Q: What does AM05 give for Ta$_2$S$_5$ (space group C2/c, #15)?
A: The mean electron mass is 0.23 electron masses.

Q: What does r²SCAN give for SnCd$_3$Te$_4$ (space group I$\bar{4}$2m, #121) (remark: doubtful)?
A: The mean electron mass is 0.27 electron masses.

Q: What does LDA give for GaAl$_3$AsP$_2$Sb (space group Cm, #8)?
A: The mean electron mass is 0.19 electron masses.

Task: estimate the r²SCAN+rVV10 result for Sn$_2$Ge$_3$Se$_2$Te$_3$ (space group R3m, #160).
Answer: mean electron mass 0.34 electron masses

Q: What does r²SCAN give for CaSiSeO$_6$ (space group P312, #149)?
A: The mean electron mass is 0.67 electron masses.

Q: What does r²SCAN+SOC give for NaRb$_2$TlCl$_6$ (space group R$\bar{3}$, #148)?
A: The mean electron mass is 0.61 electron masses.

Task: estimate the r²SCAN+SOC result for Ba$_2$Sr$_2$Ti$_2$Se$_5$S$_3$ (space group P1, #1).
Answer: mean electron mass 1.48 electron masses

Task: estimate the GGA-PBEsol result for Be$_2$HgZnSe$_4$ (space group P3m1, #156).
Answer: mean electron mass 0.10 electron masses

Task: estimate the HLE16 result for BaSr$_2$S$_3$ (space group Immm, #71).
Answer: mean electron mass 0.72 electron masses

Q: What does GGA-PBEsol give for CaSrICl$_3$ (space group R3m, #160) (remark: doubtful)?
A: The mean electron mass is 0.39 electron masses.

Q: What does GGA-PBEsol give for YInSe$_2$ (space group R3m, #160) (remark: doubtful: the gap is so narrow that the bands may be inverted)?
A: The mean electron mass is 0.36 electron masses.

Task: estimate the TASK result for CuAlSnTe$_4$ (space group I$\bar{4}$, #82).
Answer: mean electron mass 0.44 electron masses

Q: What does SCAN give for wolframite-type magnesium molybdate (space group P2/c, #13)?
A: The mean electron mass is 1.80 electron masses.

Q: What does r²SCAN give for Zn$_4$SSe$_2$Te (space group Pmm2, #25)?
A: The mean electron mass is 0.14 electron masses.

Task: estimate the r²SCAN result for Sr4MgSe5 (space group R-3m).
Answer: mean electron mass 0.42 electron masses

Q: What does OFR2 give for MgCd$_2$ZnS$_4$ (space group Pm, #6)?
A: The mean electron mass is 0.19 electron masses.

Q: What does LDA give for BeMg$_3$SeTe$_2$S (space group Cm, #8)?
A: The mean electron mass is 0.24 electron masses.

Task: estimate the vdW-DF-C09 result for LaAlS2 (space group P21/m).
Answer: mean electron mass 0.39 electron masses

Q: What does GGA-PBEsol give for NaLi$_3$Cl$_2$I$_2$ (space group C2, #5)?
A: The mean electron mass is 0.39 electron masses.

Q: What does r²SCAN give for Mg6TeS5 (space group Cm)?
A: The mean electron mass is 0.27 electron masses.

Q: What does HSE give for Ag$_2$CdSiSe$_4$ (space group I$\bar{4}$2m, #121)?
A: The mean electron mass is 0.14 electron masses.

Task: estimate the TASK result for In$_3$Ga$_2$P$_2$As$_3$ (space group C2, #5).
Answer: mean electron mass 0.08 electron masses

Task: estimate the LDA result for Ba$_4$N$_2$HI (space group R$\bar{3}$m, #166).
Answer: mean electron mass 0.75 electron masses

Task: estimate the r²SCAN-L result for AlFeB$_2$O$_6$ (space group R$\bar{3}$, #148) (remark: not the ground state; doubtful).
Answer: mean electron mass 6.88 electron masses